Simulation summary

r2SCAN+rVV10 predicts that intermetallic Sr8AuBi5 (space group #82) has an electrons per atom (filled shells, Au 5d) of 9.9, a band centre from the valence band top (filled shells, Au 5d) of -4.09 eV, an electrons per atom (filled shells, Bi 6s) of 1.8, a band centre from the valence band top (filled shells, Bi 6s) of -9.76 eV, an electrons per atom (filled shells, Bi 6p) of 4.9 and a band centre from the valence band top (filled shells, Bi 6p) of -1.17 eV.